DFT results

| Compound | Symmetry | Theory | Formation energy per atom [eV per atom] |
|---|---|---|---|
| YOs2GeAs | I4mm | DFT (r2SCAN) | -0.5 |
| CsBaF3 | R3c, no. 161 | hybrid DFT (HSE06) | -3.5 |